{"formula": "uzonite (As4S5)", "case": "Ag_i defect", "xc": "r2SCAN+rVV10, against HSE06's band edges", "donor level below the CBM [eV]": 0.53, "acceptor level position above Ev [eV]": 1.99, "depth of the deepest CTL from the closest band edge [eV]": 0.53}
{"formula": "hexagonal SrIn2P2", "sg": "P6_3/mmc", "case": "H_i defect", "xc": "r2SCAN, against HSE06's band edges", "E_f(H_i⁺) at the VBM referenced to H2(g) [eV]": 1.35}
{"formula": "Rh2Pt", "sg": "Pnma", "xc": "r2SCAN meta-GGA", "atomic volume [Å3/atom]": 14}
{"formula": "orthorhombic Sr3Hf2O7", "sg": "Ccce", "xc": "r2SCAN+rVV10", "enthalpy of formation [eV atom⁻¹]": -3.6}
{"formula": "monoclinic Pb5Bi4", "sg": "C2/m", "xc": "r2SCAN+rVV10", "enthalpy of formation [eV atom⁻¹]": 0.1}
{"formula": "(10-11)-oriented AlB2-type CrB2 surface", "case": "non-spin-polarized", "xc": "r2SCAN meta-GGA", "work function Φ [eV]": 5.1, "experiment": "CrB2 (P6/mmm): work function = 3.36 eV (thermionic constant term, thermionic emission)"}
{"formula": "NbGe", "sg": "Pnma", "case": "(001) surface", "xc": "r2SCAN meta-GGA", "surface formation energy [J/m²]": 1.1}
{"formula": "monoclinic Mg2CdSe3", "sg": "Cc", "case": "Br_Se defect", "xc": "a hydrogen-like model (on r2SCAN+rVV10's band mass)", "remark": "a hydrogen-like estimate", "EC − ED (DD-RSH-CAM) [eV]": 0.05, "depth of the deepest CTL from the closest band edge (DD-RSH-CAM functional) [eV]": 0.05}